Relaxed structures from a DFT study of these cases:
- interstitial S in Ni3Si (Pm-3m)
- a neutral Ni vacancy in Ni3Si (Pm-3m)
- S trapped at a vacancy of Ni in Ni3Si (Pm-3m)
- a neutral Si vacancy in Ni3Si (Pm-3m)
- S trapped at a vacancy of Si in Ni3Si (Pm-3m)
- S migration by the interstitial mechanism in Ni3Si (Pm-3m)

They can include metastable forms, forms that only their symmetry keeps from distorting, and reference structures, such as a clean host or a free molecule. Many lattices were held, and may come from another functional. Learned potentials proposed many of the starting structures, and made any amorphous part.

A supercell (81 Ni, 1 S and 27 Si atoms), relaxed in r2SCAN:
109
Lattice="10.3966 0 0 0 10.3966 0 0 0 10.3966" pbc="T T T"
Si 6.931 3.478 0.002
Ni 5.224 5.228 0.002
Ni 8.638 5.228 0.002
Si 0.001 6.918 -0.001
Si 3.466 6.919 -0.001
Ni 1.732 8.746 0.065
S 1.734 0.52 0.521
Ni 1.733 6.888 1.602
Ni 0.078 1.667 1.666
Ni 3.388 1.668 1.667
Ni 6.93 1.746 1.745
Ni 5.158 3.442 1.735
Ni 8.704 3.442 1.736
Ni 6.931 5.136 1.742
Ni 3.475 5.221 1.731
Ni 10.389 5.221 1.73
Ni 5.22 10.386 1.74
Ni 8.642 10.387 1.74
Ni 5.243 6.912 1.76
Ni 8.62 6.911 1.759
Ni 3.491 8.618 1.759
Ni 10.372 8.618 1.761
Ni 6.931 8.666 1.76
Ni 1.732 3.559 1.878
Ni 1.733 10.243 2.397
Ni 5.159 1.737 3.441
Ni 8.703 1.737 3.441
Si 6.931 0.003 3.477
Si 0.01 3.491 3.49
Si 3.456 3.491 3.49
Si 6.932 3.463 3.462
Ni 5.201 5.176 3.464
Ni 8.664 5.177 3.464
Ni 1.733 5.303 3.505
Si 3.521 6.896 3.48
Si 6.932 6.905 3.473
Si 10.342 6.896 3.48
Ni 1.734 8.332 3.514
Ni 5.217 8.655 3.482
Ni 8.644 8.655 3.482
Ni 1.732 1.88 3.558
Si 3.621 10.387 3.557
Si 10.242 10.388 3.557
Ni 1.733 10.352 5.042
Ni 6.931 1.744 5.135
Ni 5.224 0.003 5.227
Ni 8.638 0.003 5.227
Ni 3.475 1.732 5.22
Ni 10.389 1.731 5.22
Ni 5.201 3.465 5.175
Ni 8.664 3.465 5.176
Ni 3.472 5.207 5.207
Ni 6.932 5.19 5.189
Ni 10.392 5.208 5.207
Ni 5.211 6.919 5.194
Ni 8.652 6.919 5.194
Ni 3.474 8.65 5.211
Ni 6.931 8.652 5.204
Ni 10.391 8.651 5.21
Ni 1.733 3.506 5.302
Ni 1.733 6.941 5.319
Si 0.001 0 6.917
Si 3.466 0 6.918
Ni 1.733 1.603 6.887
Ni 5.244 1.761 6.91
Ni 8.62 1.76 6.91
Si 3.521 3.481 6.895
Si 6.932 3.474 6.904
Si 10.343 3.481 6.895
Ni 5.211 5.195 6.918
Ni 8.652 5.195 6.918
Ni 1.733 5.319 6.94
Si 3.47 6.941 6.94
Si 6.932 6.923 6.922
Si 10.394 6.941 6.94
Ni 5.194 8.643 6.919
Ni 8.672 8.643 6.919
Si 6.932 10.394 6.891
Ni 1.733 8.753 6.963
Ni 1.734 3.514 8.332
Ni 3.492 1.76 8.616
Ni 10.372 1.761 8.617
Ni 3.474 5.212 8.649
Ni 10.391 5.211 8.65
Ni 5.194 6.92 8.642
Ni 8.672 6.92 8.642
Ni 6.932 8.627 8.626
Ni 5.27 10.395 8.58
Ni 8.596 10.395 8.579
Ni 1.733 0.066 8.746
Ni 6.931 1.761 8.665
Ni 5.217 3.483 8.654
Ni 8.644 3.483 8.655
Ni 6.931 5.205 8.651
Ni 3.475 8.675 8.674
Ni 10.39 8.675 8.673
Ni 1.733 6.964 8.752
Ni 1.733 2.396 10.242
Si 3.847 10.296 10.295
Si 10.016 10.297 10.295
Ni 5.219 1.741 10.385
Ni 8.642 1.741 10.386
Si 3.62 3.558 10.386
Si 10.243 3.558 10.387
Ni 1.733 5.043 10.351
Si 6.932 6.892 10.393
Ni 5.269 8.582 10.394
Ni 8.596 8.581 10.394
Si 6.932 10.387 10.386

A supercell (81 Ni, 1 S and 27 Si atoms), relaxed in r2SCAN:
109
Lattice="10.3966 0 0 0 10.3966 0 0 0 10.3966" pbc="T T T"
Si 6.908 3.494 0.004
Si 10.365 6.958 0.004
Ni 5.191 8.674 0.004
Ni 2.005 3.802 1.44
Ni 10.06 1.438 1.47
Ni 3.523 1.727 1.723
Ni 8.709 3.447 1.722
Ni 5.131 3.515 1.748
Ni 0.014 5.161 1.718
Ni 6.939 5.172 1.732
Ni 3.529 5.417 1.741
Ni 5.26 6.948 1.732
Ni 8.69 6.924 1.732
Ni 3.47 8.636 1.744
Ni 6.91 8.597 1.733
Ni 10.345 8.738 1.748
Ni 1.744 10.341 1.728
Ni 8.432 10.33 1.744
Ni 5.227 10.394 1.744
Ni 6.88 1.807 1.802
Ni 1.66 6.985 1.807
S 1.444 2.024 2.025
Ni 1.745 5.156 3.446
Si 6.904 0.002 3.499
Ni 5.13 1.746 3.514
Ni 8.7 1.719 3.454
Si 3.539 3.544 3.545
Si 6.926 3.474 3.475
Ni 5.226 5.225 3.482
Ni 8.647 5.214 3.466
Si 6.939 6.922 3.475
Si 10.388 6.938 3.474
Si 3.462 6.955 3.495
Ni 5.226 8.633 3.481
Ni 8.634 8.634 3.483
Ni 1.72 8.736 3.515
Si 3.601 10.265 3.505
Si 10.316 10.322 3.549
Si 10.296 3.566 3.568
Ni 2.014 1.451 3.804
Ni 0.014 1.718 5.162
Ni 6.937 1.731 5.175
Ni 1.746 3.448 5.157
Ni 5.228 3.481 5.228
Ni 8.646 3.466 5.216
Ni 0.001 5.215 5.215
Ni 3.473 5.211 5.211
Ni 6.937 5.205 5.205
Ni 1.733 6.923 5.172
Ni 5.205 6.931 5.215
Ni 8.658 6.924 5.205
Ni 3.475 8.646 5.223
Ni 10.382 8.635 5.226
Ni 6.929 8.655 5.216
Ni 5.215 10.388 5.224
Ni 8.648 10.388 5.213
Ni 3.533 1.742 5.423
Ni 1.724 10.332 5.424
Ni 8.688 1.732 6.924
Si 6.939 3.476 6.924
Si 10.388 3.475 6.938
Ni 1.733 5.172 6.924
Ni 5.205 5.215 6.931
Ni 8.658 5.206 6.925
Si 3.469 6.934 6.934
Si 6.931 6.931 6.932
Si 10.388 6.924 6.924
Ni 5.199 8.663 6.945
Ni 8.647 8.655 6.932
Si 6.929 10.392 6.935
Si 10.366 0.002 6.957
Ni 5.265 1.731 6.953
Ni 1.662 1.808 6.984
Si 3.462 3.496 6.957
Ni 1.733 8.601 6.951
Si 3.493 10.37 6.967
Ni 3.47 1.743 8.637
Ni 6.913 1.732 8.606
Ni 5.227 3.481 8.634
Ni 8.635 3.482 8.634
Ni 3.476 5.224 8.647
Ni 10.382 5.226 8.636
Ni 1.734 6.952 8.6
Ni 10.382 8.635 8.636
Ni 1.721 10.394 8.635
Ni 8.639 10.388 8.647
Ni 5.191 0.004 8.675
Ni 10.347 1.748 8.73
Ni 1.721 3.515 8.738
Ni 6.929 5.215 8.657
Ni 5.2 6.945 8.664
Ni 8.646 6.931 8.658
Ni 3.463 8.675 8.675
Ni 6.918 8.662 8.663
Ni 1.736 1.721 10.341
Ni 8.452 1.742 10.333
Si 3.601 3.505 10.265
Si 10.316 3.545 10.323
Ni 1.724 5.427 10.331
Si 10.358 10.267 10.264
Ni 5.224 1.744 10.394
Ni 5.216 5.223 10.389
Ni 8.649 5.21 10.389
Si 6.93 6.933 10.394
Si 3.493 6.966 10.372
Ni 1.721 8.638 10.395
Ni 8.637 8.649 10.389
Si 3.486 10.376 10.376
Si 6.898 10.372 10.37

A supercell (81 Ni, 1 S and 27 Si atoms), relaxed in r2SCAN:
109
Lattice="10.3966 0 0 0 10.3966 0 0 0 10.3966" pbc="T T T"
Ni 8.66 5.195 0.009
Si 10.383 6.942 0.002
Ni 9.973 1.097 1.745
Ni 3.545 1.66 1.734
S 1.334 1.928 1.711
Ni 6.861 1.889 1.729
Ni 8.788 3.385 1.733
Ni 5.073 3.518 1.732
Ni 0.054 5.109 1.734
Ni 6.951 5.136 1.733
Ni 3.499 5.435 1.732
Ni 5.233 6.914 1.733
Ni 8.747 6.908 1.734
Ni 1.623 6.984 1.729
Ni 6.899 8.473 1.734
Ni 3.49 8.614 1.733
Ni 10.314 8.814 1.734
Ni 1.818 10.306 1.735
Ni 8.187 10.307 1.733
Ni 5.303 10.379 1.732
Ni 2.089 3.732 1.755
Ni 5.173 1.746 3.494
Ni 8.578 1.716 3.501
Si 6.93 3.473 3.471
Ni 5.22 5.215 3.475
Ni 8.659 5.195 3.458
Ni 1.737 5.269 3.501
Si 6.933 6.906 3.474
Si 10.383 6.943 3.465
Si 3.474 6.956 3.499
Ni 5.209 8.65 3.473
Ni 8.62 8.648 3.482
Ni 1.715 8.659 3.479
Si 3.536 10.336 3.492
Ni 1.934 1.727 3.63
Si 3.558 3.538 3.586
Si 10.322 3.564 3.583
Si 10.337 10.276 3.643
Si 6.874 10.394 3.565
Ni 10.389 1.745 5.12
Ni 6.93 1.73 5.223
Ni 1.726 3.502 5.203
Ni 5.232 3.48 5.221
Ni 8.641 3.476 5.227
Ni 3.482 5.22 5.22
Ni 6.935 5.206 5.198
Ni 10.387 5.234 5.228
Ni 1.74 6.942 5.221
Ni 5.204 6.935 5.207
Ni 8.646 6.924 5.191
Ni 10.386 8.62 5.236
Ni 3.467 8.663 5.197
Ni 6.918 8.656 5.22
Ni 1.732 10.384 5.236
Ni 5.186 10.394 5.216
Ni 8.649 10.383 5.247
Ni 3.5 1.75 5.34
Si 10.394 -0.001 6.932
Ni 5.271 1.736 6.928
Ni 8.708 1.738 6.932
Ni 1.643 1.757 6.929
Si 3.474 3.503 6.929
Si 6.938 3.478 6.932
Si 10.388 3.48 6.932
Ni 1.738 5.208 6.931
Ni 5.215 5.214 6.931
Ni 8.652 5.213 6.932
Si 3.471 6.944 6.932
Si 6.931 6.924 6.932
Si 10.389 6.926 6.933
Ni 8.65 8.633 6.932
Ni 1.742 8.652 6.931
Ni 5.186 8.658 6.93
Si 3.469 10.372 6.93
Si 6.92 10.39 6.932
Ni 3.507 1.75 8.506
Ni 6.929 1.73 8.642
Ni 5.231 3.481 8.639
Ni 8.643 3.475 8.635
Ni 3.482 5.22 8.643
Ni 10.387 5.234 8.635
Ni 1.74 6.939 8.648
Ni 10.385 8.62 8.629
Ni 6.919 8.656 8.641
Ni 1.731 10.378 8.617
Ni 5.187 10.393 8.644
Ni 8.65 10.383 8.618
Ni 10.395 1.743 8.748
Ni 1.728 3.499 8.659
Ni 6.936 5.205 8.666
Ni 5.205 6.934 8.656
Ni 8.646 6.924 8.674
Ni 3.467 8.66 8.666
Ni 1.965 1.711 10.211
Si 10.334 10.278 10.227
Si 6.873 0 10.298
Si 3.555 3.545 10.284
Si 10.319 3.566 10.279
Ni 5.166 1.747 10.365
Ni 8.588 1.713 10.365
Si 6.93 3.473 10.39
Ni 5.221 5.215 10.389
Ni 1.739 5.252 10.368
Si 6.934 6.906 10.39
Si 3.473 6.955 10.365
Ni 5.213 8.648 10.39
Ni 8.619 8.648 10.384
Ni 1.714 8.665 10.384
Si 3.542 10.327 10.372

A supercell (80 Ni, 1 S and 27 Si atoms), relaxed in r2SCAN:
108
Lattice="10.3966 0 0 0 10.3966 0 0 0 10.3966" pbc="T T T"
S 1.732 1.731 0.018
Ni 5.233 1.732 0
Ni 8.626 1.732 0
Si 6.931 3.466 0
Ni 1.732 5.233 0
Ni 5.246 5.246 0
Ni 8.616 5.246 0
Si 3.467 6.93 0
Si 6.932 6.931 0
Si 10.395 6.93 0
Ni 1.733 8.625 0
Ni 5.246 8.615 0
Ni 8.617 8.616 0
Si 6.931 10.395 0
Ni 1.732 0.011 1.63
Ni 0.011 1.731 1.631
Ni 3.453 1.731 1.631
Ni 1.731 3.451 1.629
Ni 5.203 3.468 1.74
Ni 8.658 3.468 1.74
Ni 3.469 5.202 1.74
Ni 10.394 5.202 1.739
Ni 3.469 8.658 1.74
Ni 10.394 8.658 1.739
Ni 5.203 10.393 1.739
Ni 8.659 10.393 1.739
Ni 6.93 1.732 1.764
Ni 6.931 5.197 1.761
Ni 1.732 6.929 1.765
Ni 5.198 6.93 1.761
Ni 8.666 6.93 1.761
Ni 6.931 8.665 1.761
Ni 1.731 1.73 3.431
Si 0.004 0.004 3.466
Si 3.46 0.004 3.466
Si 6.931 0.003 3.484
Ni 5.16 1.731 3.453
Ni 8.7 1.732 3.452
Si 0.004 3.459 3.466
Si 3.46 3.46 3.467
Si 6.931 3.461 3.484
Ni 1.732 5.158 3.453
Ni 5.191 5.191 3.478
Ni 8.672 5.191 3.478
Si 0.004 6.93 3.484
Si 3.462 6.93 3.484
Si 6.932 6.931 3.479
Ni 1.732 8.7 3.452
Ni 5.192 8.671 3.478
Ni 8.672 8.671 3.478
Ni 1.731 0.011 5.199
Ni 5.193 0.009 5.198
Ni 8.669 0.009 5.198
Ni 0.012 1.73 5.199
Ni 3.451 1.731 5.198
Ni 6.93 1.732 5.198
Ni 1.731 3.45 5.199
Ni 5.193 3.455 5.199
Ni 8.67 3.455 5.199
Ni 0.01 5.192 5.198
Ni 3.455 5.192 5.198
Ni 6.931 5.195 5.198
Ni 1.732 6.929 5.198
Ni 5.196 6.93 5.198
Ni 8.667 6.93 5.198
Ni 0.01 8.668 5.198
Ni 3.456 8.669 5.198
Ni 6.931 8.667 5.198
Si 0.005 0.004 6.932
Si 3.46 0.004 6.932
Si 6.931 0.003 6.913
Ni 5.161 1.731 6.943
Ni 8.699 1.731 6.944
Si 0.005 3.459 6.932
Si 3.46 3.459 6.931
Si 6.931 3.461 6.913
Ni 1.732 5.159 6.944
Ni 5.191 5.191 6.918
Ni 8.672 5.191 6.919
Si 0.004 6.93 6.913
Si 3.461 6.93 6.913
Si 6.932 6.931 6.917
Ni 1.732 8.699 6.944
Ni 5.192 8.671 6.919
Ni 8.672 8.671 6.919
Ni 1.732 1.73 6.967
Ni 6.93 1.732 8.633
Ni 6.931 5.197 8.636
Ni 1.732 6.928 8.632
Ni 5.198 6.93 8.636
Ni 8.666 6.93 8.636
Ni 6.931 8.665 8.636
Ni 5.203 3.468 8.656
Ni 8.658 3.468 8.656
Ni 3.469 5.202 8.656
Ni 10.394 5.202 8.657
Ni 3.469 8.657 8.656
Ni 10.394 8.658 8.657
Ni 5.203 10.393 8.657
Ni 8.658 10.393 8.657
Ni 1.732 0.011 8.768
Ni 0.011 1.73 8.766
Ni 3.453 1.73 8.767
Ni 1.731 3.45 8.768
Si 3.624 3.623 10.395
Si 10.237 3.622 10.395
Si 3.623 10.237 10.395
Si 10.238 10.238 10.395

A supercell (80 Ni, 1 S and 27 Si atoms), relaxed in r2SCAN:
108
Lattice="10.3966 0 0 0 10.3966 0 0 0 10.3966" pbc="T T T"
Si 6.893 -0.001 0
Ni 5.25 1.735 0
Si 1.751 1.751 0
Ni 8.585 1.771 0
Si 6.926 3.475 0
Si 3.576 3.575 0
Si 10.281 3.559 0
Ni 1.735 5.25 0
Ni 5.221 5.22 0
Ni 8.634 5.218 0
Si 0 6.893 0
Si 3.476 6.925 0
Si 6.912 6.911 0
Ni 1.771 8.582 0
Ni 5.219 8.634 0
Ni 8.596 8.595 0
S 10.166 10.161 -0.001
Si 3.561 10.28 0
Ni 1.763 0.019 1.647
Ni 3.463 1.74 1.631
Ni 1.743 3.463 1.631
Ni 5.187 -0.001 1.738
Ni 8.66 0.009 1.728
Ni 0.019 1.767 1.651
Ni 5.201 3.464 1.742
Ni 0 5.186 1.738
Ni 3.465 5.201 1.742
Ni 6.929 5.197 1.749
Ni 5.198 6.929 1.749
Ni 0.009 8.657 1.728
Ni 6.927 1.723 1.774
Ni 8.653 3.466 1.75
Ni 1.724 6.926 1.775
Ni 8.67 6.924 1.752
Ni 3.466 8.653 1.75
Ni 6.925 8.67 1.752
Ni 1.737 1.735 3.421
Si 0.009 0.009 3.468
Si 3.461 0.001 3.464
Si 6.929 0.001 3.482
Ni 5.164 1.729 3.462
Ni 8.697 1.725 3.462
Si 0.002 3.461 3.464
Si 3.463 3.462 3.465
Si 6.93 3.46 3.484
Ni 1.73 5.163 3.462
Ni 5.196 5.195 3.474
Ni 8.667 5.195 3.475
Si 0.002 6.928 3.482
Si 3.46 6.929 3.483
Si 6.933 6.933 3.473
Ni 1.725 8.697 3.462
Ni 5.196 8.666 3.475
Ni 8.676 8.675 3.466
Ni 1.733 0.016 5.198
Ni 5.193 0.003 5.198
Ni 8.671 0.004 5.198
Ni 0.017 1.732 5.198
Ni 3.45 1.731 5.198
Ni 6.929 1.728 5.199
Ni 1.732 3.449 5.198
Ni 5.194 3.459 5.198
Ni 8.668 3.455 5.199
Ni 0.004 5.192 5.199
Ni 3.459 5.194 5.198
Ni 6.932 5.197 5.198
Ni 1.728 6.929 5.198
Ni 5.197 6.931 5.198
Ni 8.668 6.935 5.198
Ni 0.005 8.67 5.198
Ni 3.455 8.667 5.198
Ni 6.936 8.667 5.198
Si 0.009 0.009 6.928
Si 3.462 0.001 6.932
Si 6.929 0.001 6.914
Ni 5.164 1.729 6.934
Ni 8.698 1.724 6.935
Si 0.002 3.461 6.933
Si 3.463 3.462 6.931
Si 6.93 3.46 6.913
Ni 1.73 5.163 6.934
Ni 5.196 5.195 6.923
Ni 8.667 5.195 6.921
Si 0.002 6.928 6.914
Si 3.46 6.929 6.913
Si 6.933 6.933 6.923
Ni 1.725 8.697 6.935
Ni 5.196 8.666 6.921
Ni 8.676 8.675 6.931
Ni 1.736 1.736 6.976
Ni 6.927 1.724 8.623
Ni 8.654 3.466 8.646
Ni 6.93 5.197 8.648
Ni 1.724 6.926 8.622
Ni 5.198 6.928 8.648
Ni 8.671 6.924 8.645
Ni 3.467 8.652 8.646
Ni 6.925 8.669 8.645
Ni 1.766 0.018 8.747
Ni 5.187 -0.001 8.658
Ni 8.657 0.008 8.668
Ni 0.02 1.762 8.749
Ni 5.202 3.465 8.655
Ni 0 5.186 8.658
Ni 3.465 5.201 8.655
Ni 0.009 8.659 8.669
Ni 3.463 1.742 8.766
Ni 1.742 3.462 8.766

A supercell (81 Ni, 1 S and 26 Si atoms), relaxed in r2SCAN:
108
Lattice="10.3966 0 0 0 10.3966 0 0 0 10.3966" pbc="T T T"
Si 3.479 -0.001 0
Si 6.916 -0.001 0
Ni 1.75 1.75 0
Ni 5.198 1.732 0
Ni 8.647 1.749 0
Si 0 3.478 0
Si 3.471 3.47 0
Si 6.926 3.47 0
Ni 1.733 5.197 0
Ni 5.198 5.198 0
Ni 8.663 5.197 0
Si 0 6.915 0
Si 3.471 6.925 0
Si 6.925 6.924 0
Ni 1.751 8.645 -0.001
Ni 8.646 8.645 0
Ni 5.198 8.662 0
S 10.393 10.392 0.002
Ni 1.747 -0.001 1.747
Ni 5.198 -0.001 1.734
Ni 8.649 -0.001 1.747
Ni 0 1.748 1.748
Ni 3.466 1.731 1.733
Ni 6.93 1.731 1.732
Ni 1.732 3.466 1.733
Ni 5.198 3.465 1.733
Ni 8.665 3.466 1.733
Ni 0 5.197 1.734
Ni 3.466 5.198 1.733
Ni 6.931 5.197 1.733
Ni 1.732 6.929 1.732
Ni 5.198 6.931 1.733
Ni 8.665 6.929 1.732
Ni 0 8.647 1.746
Ni 3.467 8.664 1.733
Ni 6.93 8.664 1.732
Si 0 -0.001 3.479
Si 3.47 -0.001 3.471
Si 6.926 -0.001 3.471
Ni 1.732 1.73 3.467
Ni 5.199 1.732 3.466
Ni 8.665 1.73 3.467
Si 0 3.47 3.471
Si 3.466 3.465 3.466
Si 6.931 3.465 3.466
Ni 1.733 5.198 3.466
Ni 5.198 5.198 3.466
Ni 8.663 5.198 3.466
Si 0 6.925 3.471
Si 3.466 6.93 3.466
Si 6.931 6.93 3.466
Ni 1.731 8.664 3.466
Ni 5.198 8.662 3.466
Ni 8.665 8.664 3.466
Ni 1.733 -0.001 5.198
Ni 8.663 -0.001 5.199
Ni 0 1.732 5.198
Ni 3.465 1.732 5.198
Ni 6.931 1.732 5.199
Ni 1.733 3.465 5.198
Ni 5.198 3.465 5.198
Ni 8.663 3.464 5.199
Ni 0 5.198 5.199
Ni 3.466 5.198 5.198
Ni 6.931 5.198 5.198
Ni 1.733 6.931 5.198
Ni 5.198 6.93 5.198
Ni 8.663 6.931 5.199
Ni 0 8.662 5.199
Ni 3.465 8.663 5.198
Ni 6.932 8.663 5.199
Ni 5.198 10.395 5.198
Si 3.471 -0.001 6.926
Si 6.926 -0.001 6.926
Ni 1.732 1.73 6.93
Ni 5.198 1.732 6.931
Ni 8.665 1.73 6.931
Si 0 3.469 6.926
Si 3.466 3.465 6.931
Si 6.931 3.465 6.931
Ni 1.733 5.198 6.931
Ni 5.198 5.197 6.931
Ni 8.663 5.198 6.931
Si 0 6.925 6.926
Si 3.466 6.93 6.931
Si 6.931 6.93 6.931
Ni 1.731 8.664 6.93
Ni 5.198 8.663 6.931
Ni 8.665 8.664 6.931
Si 0 10.395 6.918
Ni 1.749 -0.001 8.649
Ni 0 1.746 8.649
Ni 8.647 10.395 8.65
Ni 5.198 -0.001 8.663
Ni 3.467 1.731 8.664
Ni 6.93 1.731 8.665
Ni 1.732 3.466 8.664
Ni 5.198 3.465 8.664
Ni 8.665 3.465 8.664
Ni 0 5.197 8.663
Ni 3.465 5.197 8.663
Ni 6.931 5.198 8.664
Ni 1.732 6.929 8.664
Ni 5.198 6.93 8.663
Ni 8.665 6.929 8.665
Ni 0 8.648 8.651
Ni 3.467 8.663 8.664
Ni 6.929 8.663 8.664
